[r2SCAN molecular dynamics] reconstructed clean m-HfO2(001) surface, subsequently with S substituted for O at 8.5 nm⁻², recoil ejection of HfS from the surface, kick along the outward normal to the group HfS as a whole with ligands that it shared with its neighbours, which has 2 Hf-O, 3 Hf-S and 1 S-Hf bonds to the surface and whose Hf lies 1.38 Å below the highest atom, 1.06 nm² cell at 0 K, one trajectory after a recoil of 15.58 eV, the departing fragment being the kicked atoms with any ligands that hung on them, less any that have broken away: upward displacement of the departing fragment at t = 14.91 fs = 0.55 Å, upward displacement of the departing fragment at t = 30.39 fs = 1.07 Å, upward displacement of the departing fragment at t = 47 fs = 1.58 Å, upward displacement of the departing fragment at t = 61.85 fs = 2.01 Å, upward displacement of the departing fragment at t = 82.85 fs = 2.55 Å, upward displacement of the departing fragment at t = 103.84 fs = 3.04 Å